DFT results

compound; symmetry; case; theory; result
SrTm2S4; Pnma; -; DFT (r2SCAN); "G 38 GPa; E-modulus 96 GPa"
NaAlP2S6; Fdd2; -; r2SCAN+rVV10; "calculated density 2.23 g/cm^3; energy above the lowest-energy combination of other phases -26 meV/atom; cohesive energy of the solid 3.81 eV/atom"
HgGeS; P21/m; -; hybrid DFT (HSE06); "computed min. direct gap 1.57 eV; computed fundamental gap including spin–orbit effects 0.42 eV"
LiInSi2O6; C2/c, monoclinic; (110) face; DFT (r2SCAN); E_surf 0.98 J/m²